tetragonal LaMg2PN4 (space group I-42m, no. 121) / PBEsol, at the ground state's structure / estimated depth of Ce³⁺'s 5d level below the conduction band 0.39 eV
monoclinic Ba2YAlO5 (space group P2_1/m, no. 11), site: Ba / r2SCAN+U, at the ground state's structure / estimated depth of Ce³⁺'s 5d level below the conduction band 0.43 eV
monoclinic LiGd2SiB3O10 (space group P2_1, no. 4) / r2SCAN+U, at the ground state's structure / estimated depth of Ce³⁺'s 5d level below the conduction band 0.82 eV
monoclinic CaLaAlSiN4 (space group P2_1, no. 4) / PBEsol, at the ground state's structure / estimated depth of Ce³⁺'s 5d level below the conduction band 0.54 eV
CaGdLuO4 (space group Pnma) / PBEsol, at the ground state's structure / estimated depth of Ce³⁺'s 5d level below the conduction band 0.19 eV
monoclinic KGd3O2NI3 (space group C2/m, no. 12), site: Gd3 / PBEsol, at the ground state's structure / estimated depth of Ce³⁺'s 5d level below the conduction band 0.15 eV
Gd3YO6 (space group R-3) / r2SCAN+U, at the ground state's structure / estimated depth of Ce³⁺'s 5d level below the conduction band -0.11 eV
orthorhombic SrCaBN2Cl (space group Pnma, no. 62) / r2SCAN+U, at the ground state's structure / estimated depth of Ce³⁺'s 5d level below the conduction band 0.79 eV